K2NiF4-type CoF4K2, (001) facet, slab thickness = 19.6 Å / DFT-LDA / surface energy: 0.34 J/m2
L21 AlCo2Ti, Ta at the Co position (Ta_Co), 6.25% Ta doping / DFT (PBEsol) / density of states within about 0.4 eV of the Fermi level: 0.694 states/eV per atom / spin polarisation near the Fermi level: 14.08 % / net spin moment of the cell: 4.101 μB / largest spin moment on one atom: 0.536 μB
La5PSe4 (I4/mmm), (110) surface, 9.0 Å film / hybrid DFT (HSE06) / work function: 2.37 eV
Ag2CdI4 (No. 121), (101) facet, slab thickness = 11.3 Å / DFT (r2SCAN) / ionization potential: 6.32 eV
Al2Au4LaZn (No. 166), neutral Al vacancy (V_Al), 32-atom supercell / optB88-vdW / density of states within about 0.4 eV of the Fermi level: 0.396 states/eV per atom
CoGeNi (No. 26), (100) facet, slab thickness = 9.4 Å / PET-OMat-S (machine-learned potential) / surface energy: 1.77 J/m2
TiHf2NbC4 (R3m), neutral C vacancy (next to 6 Hf), 32-atom cell, from the pure elements / DFT (PBEsol) / formation energy: 1.30 eV
Y2C3N6 (C2/m), Ag substituting for Y, 1 in 6 / DFT (PBEsol) / calculated widest gap near the Fermi level: 2.186 eV / calculated gap between filled and empty levels: 0.000 eV
B2F2O3Sn (No. 157) / rVV10 / volume: 10.6 Å³/atom
AuSn4 (No. 88), (110) facet, slab thickness = 8.8 Å / DFT (PBEsol) / surface energy: 0.48 J/m2
CdCsCuSe2 (No. 67) / PBEsol+D3 / calculated widest gap near the Fermi level: 1.701 eV / calculated gap between filled and empty levels: 1.701 eV
V5W11 (No. 123), neutral W vacancy (Vac_W) (site 4 of 4), 32-atom supercell / DFT (PBEsol) / density of states within about 0.4 eV of the Fermi level: 0.672 states/eV per atom
Al5Ca2Ga2 (No. 123) / DFT-LDA / density of states within about 0.4 eV of the Fermi level: 0.320 states/eV per atom
F6InRh (No. 12), isolated sheet, 2 ML / r²SCAN+D3(BJ) / electron effective mass: 1.56 m_e
CHfNZr (No. 156), Mo at the Hf position (Mo_Hf) (next to 6 C), 1-in-8 replacement / HISS / density of states within about 0.4 eV of the Fermi level: 0.237 states/eV per atom
AlO3V (No. 11), (100) facet, slab thickness = 19.6 Å / DFT (r2SCAN) (remark: not the ground state) / magnetic moment: 0.40 μB/atom
Ag2AlY (No. 225), Zn at the Ag position (Zn_Ag), 1-in-32 replacement / DFT (r2SCAN) (remark: doubtful: the k-mesh, or the interpolation on it, may be too coarse) / density of states within about 0.4 eV of the Fermi level: 0.417 states/eV per atom
BaMnCO3F2 (P63/m), N substituting for O, 1 in 18 / PBEsol+DMFT / largest lasting moment of a d shell in the paramagnet: 4.879 μB / largest instantaneous moment of a d shell: 4.891 μB
Cu2Ti (No. 191), Zr at the Ti position (Zr_Ti), 1-in-9 replacement / DFT-LDA (remark: doubtful: it includes the strain energy of another functional's geometry) / substitution energy: 0.08 eV
Ag2CoSc3 (No. 65), neutral Sc vacancy (V_Sc) (14-fold site), 36-atom supercell / hybrid DFT (HSE06) / density of states within about 0.4 eV of the Fermi level: 0.545 states/eV per atom
CdHg5Se2Te4 (No. 8), neutral Te vacancy (V_Te) (site 1 of 4), 36-atom supercell / hybrid DFT (HSE06) / calculated widest gap near the Fermi level: 0.657 eV / calculated gap between filled and empty levels: 0.657 eV
Ga5In3S2Se6 (No. 156), neutral Li interstitial defect (Li_i), 48-atom supercell / r²SCAN+D3(BJ) / calculated widest gap near the Fermi level: 1.155 eV / calculated gap between filled and empty levels: 0.000 eV
AlCa4Sn3 (No. 15), Zr at the Ca position (Zr_Ca), 1-in-16 replacement / hybrid DFT (HSE06) / substitution energy: 1.48 eV
ordered NbW0.5Mo0.5, (110)-oriented film, ca. 9 Å thick, outermost molybdenum exchanged for tantalum / MS0 / calculated band gap: 0.00 eV
Ga3Al2P4Sb (Cm), (010) surface, 7.9 Å film / hybrid DFT (HSE06) / surface energy: 0.77 J/m2
AlCo2Zr2 (No. 71), (100) facet, slab thickness = 8.0 Å / hybrid DFT (HSE06) (remark: doubtful: it includes the strain energy of another functional's geometry) / surface energy: 2.03 J/m2
InAl2P2As (P63mc), (10-10) surface, 3.5 Å film / PBEsol+D3 (remark: doubtful: it includes the strain energy of another functional's geometry) / surface energy: 0.71 J/m2
ordered MoSe0.5Te1.5 (No. 10), isolated sheet, 1-layer / HSE12 (remark: doubtful) / electron affinity: 3.52 eV
SSc2Se5Zr2 (No. 6) / DFT-LDA (remark: doubtful: it includes the strain energy of another functional's geometry) / energy of mixing from ScZrSe3 and ScZrS3 in the P-6c2 structure: 2.260 meV/atom
AgPdSr2 (No. 123), Mg at the Sr position (Mg_Sr), 1-in-16 replacement / DFT (r2SCAN) / lattice constant a: 3.753 Å / lattice constant c: 7.651 Å / mean distance from the doped site to its 14 nearest neighbours: 3.286 Å / change in volume per atom: -1.626 %
CHf2N2Nb2 (No. 44), (010) facet, slab thickness = 6.7 Å / DFT (r2SCAN) / density of states within about 0.2 eV of the Fermi level: 0.441 states/eV per atom
Ti2Rh (Cmcm) / DFT (r2SCAN) / density of states within about 0.4 eV of the Fermi level: 0.863 states/eV per atom